First-principles data

H2O adsorbed on Mo(110) precovered with 1.1 PhMe per nm², 1.75 nm² cell by rev-vdW-DF2 -> minimum adsorbate–surface O–Mo distance 2.33 Å, O-H bond length of the adsorbed species 0.98 Å